DFT results

1. GeH4 adsorbed on Si(100)-(2×1), with one F on each dimer atom, coverage 0.85 per nm², intact: r²SCAN+rVV10 minimum non-bonding separation of adsorbate Ge from surface F 3.11 Å, largest Δd(Ge-H) on adsorption 0.018 Å